First-principles data

crystal	case	functional	remark	In 3d chemical shift in binding energy, referenced to the average of all In sites in the defect-free film [eV]
am-InGaZnO4	In atom (with a share of the trapped electrons; neighbours O at 2.06, 2.20 and 2.25 Å; nearest metal Zn at 2.48 Å; 4.01 Å from the defect) at interstitial H (charge -1; as a hydroxyl; nearest metals Zn at 2.2 Å, Zn at 2.4 Å, In at 2.8 Å, Ga at 2.9 Å and Zn at 3.1 Å)	r2SCAN ΔSCF	not checked against measurements; a learned potential made the glass; metals trap two of the electrons, and in HSE06 such forms are almost never as stable as charge +1; includes a lasting rearrangement of the glass; without the cell's charged background, about 0.2 eV higher per unit of positive charge	-0.50